When the Hf0.9Sr0.1O1.9–1L MoS2 interface is calculated with DFT (r2SCAN) (remark: a learned potential made the glass; this method failed its lab check), the density of the dielectric is 8.561 g/cm³ and the ion-clamped dielectric constant of the insulator is 3.993.
When cubic CdS(111)A deposited on MgO2H2(0001) is calculated with r²SCAN+rVV10, the work of separation per unit area is 0.42 J m-2, the shortest distance across the interface is 2.30 Å and the interface dipole is 1.32 eV.
When BeO(10-10) deposited on PbS(100) is calculated with r²SCAN+rVV10, the work of separation per unit area is 0.78 J m-2, the shortest distance across the interface is 2.43 Å and the interface dipole is 0.39 eV.
When a bilayer of LiAuI4 is calculated with r²SCAN+rVV10, the separation energy per unit area is 0.256 J m-2, the shear stiffness Ks is 17.0 GPa/nm and the interlayer gap measured between outermost atom centers is 2.863 Å.
We ran r²SCAN+rVV10 on Pmmn Cu3Sn(100) on C2/c SnNb2O6(100) and found that its shortest distance across the interface is 2.62 Å and its interface dipole is 0.94 eV.
When TmIn3(100) deposited on In2O3(100) is calculated with r²SCAN+rVV10 (remark: this method failed a lab check: work of separation), the work of separation per unit area is 2.76 J m-2.
We ran r²SCAN+rVV10 on rhombohedral GeTe(11-20) deposited on ScNiBi(110) and found that its work of separation per unit area is 1.76 J m-2, its shortest distance across the interface is 2.45 Å and its interface dipole is 0.50 eV.
We ran r²SCAN with HSE06 band edges on the V2B3/Ga2AsSb(001) metal-semiconductor junction (remark: this method failed its lab check) and found that its electron injection barrier is 0.05 eV and its hole injection barrier is 0.36 eV.
We ran r²SCAN with HSE06 band edges on the Lu3Si5/SiGe(110) metal-semiconductor junction and found that its electron injection barrier is 0.80 eV and its hole injection barrier is 0.23 eV.
We ran r²SCAN+rVV10 with HSE06 band edges on a W(110)/pseudobrookite-structured Ta3N5(011) stack and found that its electron injection barrier is 0.22 eV.
We ran r²SCAN+rVV10 on an Al(001)/fluorite-structured NiSi2(110) stack and found that its interlayer distance at the interface is 2.09 Å.
We ran r²SCAN with HSE06 band edges on the largely disordered LaPt/Al2O3 interface, with 2 interfacial O atoms per nm² (remark: a learned potential made the glass; doubtful) and found that its hole injection barrier is 4.916 eV.